OsSi2P4 in Pc | an optimally tuned hybrid (PBE-based) | tuned share of exact exchange at short range 9.7 % | spread of the Wannier function that it's tuned on 2.38 Å²
Ga2Te3 in Cc | an optimally tuned hybrid (PBE-based) | tuned share of exact exchange at short range 31.0 % | spread of the Wannier function that it's tuned on 3.34 Å²
Cs3BiSe3 in P213 | an optimally tuned hybrid (PBE-based) | tuned share of exact exchange at short range 33.2 % | spread of the Wannier function that it's tuned on 4.39 Å²
Na8La10N2S17 in Cm | an optimally tuned hybrid (PBE-based) | tuned share of exact exchange at short range 13.2 % | spread of the Wannier function that it's tuned on 6.40 Å²